rock-salt LaBi(100)/tetragonal MoO2(001) interface, lattice match 2 | r²SCAN+rVV10 | work of separation W_sep: 1.79 J m⁻² | minimum distance across the interface d_min: 2.39 Å | junction contact potential: -0.374 eV
Ag(111) in contact with Ga2O3(010) (β-gallia structure) | r²SCAN+rVV10 (remark: this method failed a lab check: a work of adhesion's change between two substrates) | work of separation W_sep: 1.19 J m⁻² | interfacial work of adhesion (bounded above by 2γ of the metal): 1.19 J m⁻² | Young contact angle θY: 92.4 degrees
luzonite Ga0.75Al0.25As(310) slab (P-43m) | DFT (r2SCAN) (remark: perhaps lowered by a distortion) | surface energy σ: 1.0 J m⁻²
trigonal HfTe2(0001)/rhombohedral LaAlO3(0001) interface | r²SCAN+rVV10 (remark: this method failed a lab check: work of separation) | work of separation W_sep: 0.301 J m⁻²
chalcopyrite MgGeP2(110)/orthorhombic KO(110) | r²SCAN+rVV10 with HSE06 band edges | VBO (MgGeP2 − KO): 0.164 eV | CBO (MgGeP2 − KO): -1.99 eV
trigonal HfS2(0001)/monoclinic MnPS3(001) | r²SCAN+rVV10 with HSE06 band edges | VBO (HfS2 − MnPS3): 0.186 eV | CBO (HfS2 − MnPS3): -0.955 eV
L12 CuAu3(111)/trigonal HfS2(0001) interface | r²SCAN+rVV10 | minimum distance across the interface d_min: 2.54 Å | interface dipole barrier: 0.0387 eV
bcc W(110)/tetragonal Ba4Sb2O(001) interface, lattice match 2 | r²SCAN+rVV10 | minimum distance across the interface d_min: 2.89 Å | interface dipole barrier: 2.66 eV
fcc Al(100)/tetragonal AgIn5Se8(001) interface, lattice match 2 | r²SCAN+rVV10 | minimum distance across the interface d_min: 2.60 Å | interface dipole barrier: -0.196 eV
cubic CsAu(110)/monoclinic HfS3(001) interface | r²SCAN+rVV10 | work of separation W_sep: 0.320 J m⁻² | minimum distance across the interface d_min: 3.30 Å | interface dipole barrier: -0.769 eV
rhombohedral BiI3(0001)/rhombohedral Bi2Te3(0001) interface | r²SCAN+rVV10 | work of separation W_sep: 0.236 J m⁻² | minimum distance across the interface d_min: 4.06 Å | interface dipole barrier: -0.0506 eV
rhodium zirconium silicide Rh2ZrSi (Cmcm) | DFT (r2SCAN) | theoretical density: 8.80 g/cm^3 | E_compound − E_competing phases: 22 meV atom⁻¹ | cohesive energy per atom: 6.34 eV per atom | DOS at EF: 0.52 per eV per atom
interface of Zn0.1875Cd0.8125Se with Cd0.9375Mg0.0625S0.9375Se0.0625 grown on InP(001) | HSE06+SOC | CBO (Cd0.9375Mg0.0625S0.9375Se0.0625 − Zn0.1875Cd0.8125Se): 0.0933 eV | VBO (Zn0.1875Cd0.8125Se − Cd0.9375Mg0.0625S0.9375Se0.0625): 0.586 eV | calculated energy gap of Zn0.1875Cd0.8125Se: 1.46 eV | calculated energy gap of Cd0.9375Mg0.0625S0.9375Se0.0625: 2.14 eV
tetragonal CuAl2(101)/tetragonal Ti5Te4(110) interface | r²SCAN+rVV10 | work of separation W_sep: 0.995 J m⁻² | minimum distance across the interface d_min: 2.53 Å | junction contact potential: 0.900 eV
cubic Ir(111)/trigonal CaMg2Sb2(0001) interface | r²SCAN+rVV10 (remark: this method failed a lab check: work of separation) | work of separation W_sep: 2.08 J m⁻²
Pt3Hf gate electrode on amorphous ZrO2 | r²SCAN with HSE06 band edges (remark: a learned potential made the glass; doubtful) | Schottky barrier Φp: 3.27 eV